Simulation summary

- atomic N adsorbed on N-terminated ε-TaN(10-11): rev-vdW-DF2 (remark: this method missed its lab check) formation energy referenced to gas-phase NH3 and H2 -0.71 eV